DFT results

At the r²SCAN+U level, the copper nickel fluoride CuNiF4 (space group P21/c, No. 14) shows a net magnetic moment μ of 0.00 μ_B/atom.
At the r2SCAN level, the Cr-Fe-Rh compound CrFeRh (space group I4mm, No. 107) shows a net magnetic moment μ of 0.00 μ_B/atom.
At the r2SCAN level, the Cr-Pt-Al compound CrPt12Al3 (space group P4/mmm, No. 123) shows a net magnetic moment μ of 0.00 μ_B/atom.
At the r2SCAN level, the Hf-Mn-Fe compound Hf6MnFe5 (space group Immm, No. 71) shows a net magnetic moment μ of 0.00 μ_B/atom.
At the r²SCAN+U level, Na3MnSiO4(BO3) (space group P21/m, No. 11) shows a net magnetic moment μ of 0.00 μ_B/atom.
According to r2SCAN, CePaN2Se (space group I4mm) has a net magnetic moment μ of 0.20 μ_B/atom.
According to r2SCAN, CaLa3GaSi3 (space group Pmm2) has a net magnetic moment μ of 0.00 μ_B/atom.
According to r²SCAN+U+rVV10, (NH4)2VOF4 (space group Pna21, No. 33) has a net magnetic moment μ of 0.06 μ_B/atom.
At the r2SCAN level, HfCo7 (space group P4/mmm) shows a net magnetic moment μ of 1.30 μ_B/atom. In the lab, HfCo7 (hexagonal) shows a saturation moment per atom of 0.997 μB.
According to r²SCAN+rVV10, the potassium silver protactinium telluride KAgPaTe3 (space group Cmcm, No. 63) has a net magnetic moment μ of 0.00 μ_B/atom.
According to r²SCAN+rVV10, the rubidium scandium plutonium telluride Rb3ScPu2Te6 (space group C2/m, No. 12) has a net magnetic moment μ of 0.00 μ_B/atom.
At the r²SCAN+rVV10 level, KTl3U2Te6 (space group C2/m) shows a net magnetic moment μ of 0.00 μ_B/atom.